First-principles data

compound & symmetry & case & functional & remark & result \\
\hline
M-type LuTaO4 & C2/c & holes & HSE06+SOC & - & Seebeck coefficient at 600 K and a carrier concentration of 1e+18 cm⁻³ 726 uV/K; Seebeck coefficient at 600 K and a carrier concentration of 1e+19 cm⁻³ 527 uV/K; Seebeck coefficient at 600 K and a carrier concentration of 1e+20 cm⁻³ 332 uV/K; Seebeck coefficient at 600 K and a carrier concentration of 1e+21 cm⁻³ 156 uV/K \\
HfSnSi2O7 & C2 & N substituting for O, Wyckoff position 2b at (0, 0.63, 0.5), most favourable chemical potential limit for the defect & r2SCAN with HSE06 band edges & further charges may be stable & formation energy with the Fermi level at midgap 1.42 eV \\
Al0.7Ga0.3O1.5/4H-SiC interface & - & - & r2SCAN & a learned potential made the glass & ρ (insulator) 3.604 g/cm³; ion-clamped dielectric constant of the insulator 2.867 \\
Ba2Pt3IrO12 & C2/m & - & r2SCAN & - & Vzz(Ir) -33.9 ×10²¹ V/m²; EFG asymmetry (Ir) 0.35 \\
BiU2O2 & I4/mmm & - & r2SCAN & - & closest U–O contact distance 2.34 Å; closest Bi–U contact distance 3.45 Å \\
Mg3HgO4 & Cmmm & La on Hg's site, in equilibrium with the phases into which the crystal would decompose & r2SCAN with HSE06 band edges & further charges may be stable & formation energy with the Fermi level at midgap 1.33 eV \\
NaBe4SbO7 & P6_3mc & holes & HSE06+SOC & - & peak thermoelectric power factor per relaxation time at 600 K 25 ×10¹⁰ W/(m K² s); peak thermoelectric power factor per relaxation time at 900 K 29 ×10¹⁰ W/(m K² s) \\
NbFeRuPt & Pmmm & - & r2SCAN & - & EFG asymmetry (Nb) 0.24 \\
BaIn2Se4 & Fddd & In antisite on the Se site, 32h site at (0.02, 0.09, 0.75) & r2SCAN+rVV10 with HSE06 band edges & further charges may be stable & relaxation energy E_rel (electron capture, initial charge +2) 0.46 eV \\
diamond (C) & - & As–As defect pair (As_C–As_C) & HSE06 & - & binding energy of the complex for (As_C–As_C)•• formed from As_C• + As_C• (isolated defects minus complex) -3.20 eV \\
NiGaTeO6 & P-31c & - & r2SCAN+U shifted to the HSE06 gap & - & lowest photon energy with direct absorption coefficient α_dir ≥ 10 μm⁻¹ 1.24 eV; α_direct at λ = 589 nm 29 per μm \\
P63/mmc Ti2AlN(0001) on Fd-3m ZnAl2O4(111) & - & - & r2SCAN+rVV10 & this method failed a lab check: work of separation & work of separation per unit area 2.90 J m⁻² \\
YB & P4/mmm & - & r2SCAN & - & mean Bader charge on yttrium atoms 1.11 e; mean Bader charge on boron atoms -1.10 e \\
alpha-Si3N4 & P31c & Re on Si's site, site 6c at 0.08 0.51 0 & r2SCAN with HSE06 band edges & - & unpaired electron count at charge +3 0.00 \\
Ca3Ga2Si3O12 garnet & - & for T = 600 K & r2SCAN & - & frequency ω at which the normalized cumulative κL reaches 50% 65 1/cm; frequency ω at which the normalized cumulative κL reaches 90% 217 1/cm \\
Ba2SrTe3 & P-3m1 & - & HSE06+SOC & - & intrinsic carrier density at 900 K 2.7e+14 cm⁻³ \\